Calculated properties

CdMgBr2I2 (space group Pmm2) | PBE+D3(BJ) | ΔH_f -1.2 eV/atom
GaAl2BSb4 (space group Pmm2) | DFT (LDA) | ΔH_f 0.1 eV/atom
CoNi3GeSi3 (space group Pm) | DFT-PBE (remark: doubtful: it includes the strain energy of another functional's geometry) | ΔH_f -0.4 eV/atom
AgAuNi2In8 (space group P422) | DFT-PBE (remark: doubtful: it includes the strain energy of another functional's geometry) | ΔH_f 0.0 eV/atom
RbNaSe (space group F-43m) | PBE+D3(BJ)+SOC | ΔH_f -1.1 eV/atom
NaLaPb2O6 (space group P4/mmm) | DFT-PBE (remark: doubtful: it includes the strain energy of another functional's geometry) | ΔH_f -1.5 eV/atom
MgSnO2 (space group Pmm2) | PBE+D3(BJ) | ΔH_f -1.8 eV/atom
KYCu10 (space group P6/mmm) | PET-OMAD-S (machine-learned potential) | ΔH_f 0.0 eV/atom
Cd3Al (space group P-6m2) | SCAN (remark: doubtful: it includes the strain energy of another functional's geometry) | ΔH_f 0.1 eV/atom
Mo2SeTe3 (space group Imm2) | r²SCAN+rVV10 (remark: doubtful: it includes the strain energy of another functional's geometry) | ΔH_f -0.4 eV/atom
Dy2NiAs2 (space group P63/mmc) | DFT-PBE | ΔH_f -1.2 eV/atom
SrMgHfTiO6 (space group F-43m) | AM05 | ΔH_f -3.0 eV/atom
Ge7Sn (space group Cm) | PBE+D3 | ΔH_f 0.0 eV/atom
Nd3Ni3Bi4 (space group I-43d) | DFT-PBE | ΔH_f -0.6 eV/atom
Ge7S3Se4 (space group R3m), R3m order with 43% unlike pairs | DFT-r2SCAN (remark: doubtful: it includes the strain energy of another functional's geometry) | ΔH_f -0.2 eV/atom
ZnSnO2 (space group P4mm) | DFT (LDA) | ΔH_f -1.2 eV/atom